Crystal & Case & Functional & Remark & Result \\
\hline
threefold-coordinated N with a dangling bond (bonded to three Ga) near Si$_3$N$_4$/Al$_{0.25}$Ga$_{0.75}$N interfaces on polar Al$_{0.25}$Ga$_{0.75}$N faces & 1.0 Å into the Al0.25Ga0.75N from interface 2, the N face, (000-1), of Al0.25Ga0.75N against Si3N4 & HSE06 hybrid DFT & one site in one model; this method failed its lab check on Si and SiC & E$_t$ − E$_v$ (0/-1), Al$_{0.25}$Ga$_{0.75}$N 1.59 eV \\
Ga dangling bond (backed by three N) with added Cl near the interface of Al2O3 on Al0.25Ga0.75N(0001) & 0.8 Å into the Al0.25Ga0.75N from interface 1, the Ga face, (0001), of Al0.25Ga0.75N against Al2O3 & HISS & one site in one model; a metastable level in HSE06; a lower structure may be missing; the passivant also bonds to other atoms; the same calculation in HSE06 missed its lab check & E$_t$ − E$_v$ (+2/+1), Al$_{0.25}$Ga$_{0.75}$N 0.58 eV \\